Computed values

| compound | symmetry | case | theory | remark | result |
|---|---|---|---|---|---|
| a-InZnO (In:Zn = 1:5) | - | Zn atom (bonded to 5 O; 3.28 Å from the defect) at an O vacancy with one H 2.3 Å away (charge -1; as H on metal; the missing O was bonded to 1 In and 4 Zn; the metals nearest to the vacant site are Zn at 1.5 Å, Zn at 1.7 Å, Zn at 2.0 Å, Zn at 2.4 Å and In at 2.4 Å) | r²SCAN | not checked against measurements; a learned potential made the glass; it may ionize in a larger cell; metals trap two of the electrons, and in HSE06 such forms are almost never as stable as charge +1; without the cell's charged background, about 0.2 eV higher per unit of positive charge; with the core hole its sign may differ | initial-state Zn 1s binding energy relative to the average for zinc in the defect-free film -0.19 eV; initial-state ΔBE(Zn 1s) vs. the same atom without the defect 0.00 eV |
| diamond-cubic germanium | Fd-3m | Fe_{i}, at the measured lattice, charge +1, spin 3/2, about C3v symmetry, nucleus: Ge with 4 Ge at 2.45 to 2.52 Å and 1 Fe at 2.52 Å, 2.52 Å from the atom with the most spin, mean of 3 alike | DD-PBE0 on HSE06 geometries | - | local spin population from Voronoi analysis 0.029 electrons |
| ZrO2:(Y,V) in the polar Pca2₁ phase, on 9.38% and 9.38% of cation sites respectively | - | zero stress, one Zr26Y3V3O64 SQS supercell, coherent switching, oxygen moving across the cation planes, Pbcm pathway | HSE06 on r2SCAN+rVV10 geometries | the polar phase is strongly distorted | computed Eg (at the transition state) 3.28 eV |
| zinc blende gallium arsenide | - | nearest-neighbor Be_{Ga}–Li_{i} pair, charge 0, atom: Li with 1 Be at 2.41 Å, 3 Ga at 2.60 Å and 6 As at 2.68 to 2.89 Å, part of the defect | HSE06 ΔSCF on r2SCAN geometries | such values missed their lab check, which had only other elements; one k-point can split like atoms by about 0.3 eV | Li 1s core-level binding energy shift relative to substitutional Li on the Ga site in charge state -2 3.07 eV |
| gas-phase ligand exchange Hf(N(CH3)2)4 + AlH(CH3)2 → HfH(N(CH3)2)3 + Al(N(CH3)2)(CH3)2 | - | - | PW6B95-D3(BJ)//ωB97X-D3(BJ) | not checked against measurements | heat of reaction ΔH at 298 K -3.0 kJ mol⁻¹ |
| InGaZnO4 quenched into the amorphous state at 3 K ps⁻¹ | - | O atom (neighbours Ga at 1.85 Å (which has 4 O), In at 2.06 Å (5 O), In at 2.26 Å (5 O); 3.21 Å from the defect) at an O vacancy (charge 0; the missing O was bonded to 3 In and 1 Zn; nearest metals Zn at 1.7 Å, In at 1.8 Å, In at 2.6 Å, In at 3.1 Å and In at 3.3 Å) | r2SCAN with a full core hole | such values missed their lab check; a learned potential made the glass | O K-edge NEXAFS onset shift referenced to the same atom without the defect -0.70 eV; O K-edge NEXAFS centroid shift referenced to the same atom without the defect -0.06 eV |
| single Cl atom interacting with a perfect free-standing monolayer of 1H-WSe2 | - | - | rev-vdW-DF2 on r2SCAN+rVV10 geometries | r2SCAN+rVV10 missed the one such barrier measured; bonds of the sheet break open; new bonds form within the sheet; partly strain, at r2SCAN+rVV10's lattice constant | saddle-point energy for passage through the sheet relative to the isolated atom 5.31 eV; energy of the penetration transition state referenced to ½ Cl2 6.73 eV |
| gas-phase dissociative electron attachment e⁻ + Ti(CH2tBu)Cl3 → Ti(CH2tBu)Cl2 + Cl⁻ | - | - | r2SCAN-D4//ωB97X-D3(BJ) | not checked against measurements | thermochemical threshold at 0 K 0.96 eV |
| m-hafnia | - | nearest-neighbor Si_{Hf}–V_{O} pair, 3-fold Hf-coordinated O site, mean distance 2.08 Å, total magnetic moment 1 μB for q = +1 and 0 μB for q = 0, metastable configuration for q = 0 | r2SCAN + one-dimensional multiphonon theory with HSE06 coupling | one charge is never the lowest (negative U); near or past the s-wave limit, so it only shows fast capture; such values missed their lab check badly, and real capture can be far faster | direct multiphonon-emission cross section for conduction-band electron capture at 300 K, q = +1 4.4e-13 cm² |
| the aqueous cleavage of the Si-N bond of SiCl(OH)2-NHSiH3 (a cluster model of nitride with leftover Cl) by H3PO4 with H3O⁺ | - | 3 further explicit waters, etchant at 1 mol/L, its parts already together, associative path | ωB97M-V/SMD//B3LYP-D4 | this method missed its lab check; ωB97M-V's Si-N barriers are far below those from measured etch rates | ΔE‡_elec(gas) contribution to ΔG‡ (25 °C) -59.7 kJ mol⁻¹; implicit solvation contribution to the free energy barrier at 25 °C 9.0 kJ mol⁻¹; ΔZPE term of the free-energy barrier ΔG‡ at 25 °C 21.1 kJ mol⁻¹; finite-temperature enthalpy correction to the Gibbs free energy barrier (without ZPVE) at 25 °C -3.7 kJ mol⁻¹; -TΔS term in the Gibbs free energy barrier at 25 °C 66.2 kJ mol⁻¹ |
| Ru2Al3 | I4/mmm | V migration by the vacancy mechanism, on Ru's site, paired with a vacancy of Ru | RPBE on r2SCAN geometries | not checked against measurements | solute–vacancy binding enthalpy at 0 K (positive when the pair is bound) 0.16 eV |
| isolated Ti atom on a suspended pristine 1H-MoTe2 monolayer | - | - | rev-vdW-DF2 on r2SCAN+rVV10 geometries | the same calculation in r2SCAN+rVV10 missed its lab check; at its deepest site the atom has taken the place of one Mo, which it pushed off | Eb at the lowest-energy site, relative to the free atom (positive = bound) 4.78 eV |